Computed values

Compound  System  Functional  Remark  Result
single oxygen vacancy with an added NH unit near the amorphous HfO2/amorphous InGa3Zn2O8 heterointerface  0.7 angstroms inside the InGa3Zn2O8 (amorphous) from interface 1  HSE06  one site in one model; a metastable level; the glass itself may hold the carrier; the passivant doesn't stay bonded at the defect; includes a wider rearrangement of the stack; this method missed its lab check  transition level above valence band of amorphous InGa3Zn2O8 (+4/+3) 2.21 eV; transition level above valence band of amorphous InGa3Zn2O8 (+3/+2) 2.44 eV; transition level above valence band of amorphous InGa3Zn2O8 (+2/+1) 2.45 eV
V_O near the a-Al2O3/a-InGa3Zn2O8 interface  distance to interface 1 = 5.0 Å, in a-InGa3Zn2O8, nearest neighbors 2 × Ga, 2 × Zn  TASK  one site in one model; a metastable level in HSE06; the glass itself may hold the carrier; includes a wider rearrangement of the stack; not converged with the cell's size; a lower structure may be missing; the same calculation in HSE06 missed its lab check  transition level above valence band of amorphous InGa3Zn2O8 (+2/+1) 1.90 eV